Calculated properties

C16H12F3NO3 [P-1] was studied in r2SCAN+rVV10 shifted to the HSE06 gap, where its Abbe number (ν_d) equals 5.0.
B4FeMg [Cmmm, #65] was studied in r2SCAN + spin-orbit coupling, where its MAE density equals 0.36 MJ/m³ and its MAE equals 0.11 meV per magnetic atom.